Computed values

Crystal	Space group	Case	Functional	Remark	Result
PdNb2S4Se2	#12	two-dimensional (2D) nanosheet, 1L	r2SCAN+D3(BJ)-ATM	-	density of electronic states g(E) within roughly 0.2 eV on either side of the Fermi level 0.169 states/eV per atom
Ru3Rh3Co	#160	-	SOGGA	-	density of electronic states g(E) within roughly 0.2 eV on either side of the Fermi level 1.203 states/eV per atom; spin polarisation of the electronic states near the Fermi level -7.72 %; maximum site-projected spin moment 1.779 μB
HfTiSe2Te2	#8	two-dimensional (2D) nanosheet, 2-layer slab	rVV10	-	density of electronic states g(E) within roughly 0.2 eV on either side of the Fermi level 0.280 states/eV per atom
Co2Ni3(101) slab	#139	9.7 Å thick film	r2SCAN+rVV10	-	density of electronic states g(E) within roughly 0.2 eV on either side of the Fermi level 0.839 states/eV per atom; spin polarisation of the electronic states near the Fermi level -63.47 %; maximum site-projected spin moment 2.099 μB
Pt2PdTe6	P-31m	-	HSE06	-	density of electronic states g(E) within roughly 0.2 eV on either side of the Fermi level 0.275 states/eV per atom
SrLa2Cu6	#191	-	r2SCAN+SOC	-	density of electronic states g(E) within roughly 0.2 eV on either side of the Fermi level 0.625 states/eV per atom
Zr2Co2Al	#71	-	HSE06	-	density of electronic states g(E) within roughly 0.2 eV on either side of the Fermi level 0.577 states/eV per atom
Mg5Y	P4/mmm	-	TM	doubtful	density of electronic states g(E) within roughly 0.2 eV on either side of the Fermi level 0.555 states/eV per atom
Mg2RuGa	#194	-	r2SCAN+SOC	-	density of electronic states g(E) within roughly 0.2 eV on either side of the Fermi level 0.504 states/eV per atom
PtPdTe4(110) slab	#12	11.9 Å thick film	HISS	-	density of electronic states g(E) within roughly 0.2 eV on either side of the Fermi level 0.272 states/eV per atom
Ba2Pt6GeAs	#166	-	PBEsol	-	density of electronic states g(E) within roughly 0.2 eV on either side of the Fermi level 0.424 states/eV per atom
Ti2Ni	#140	-	HSE06	-	density of electronic states g(E) within roughly 0.2 eV on either side of the Fermi level 0.804 states/eV per atom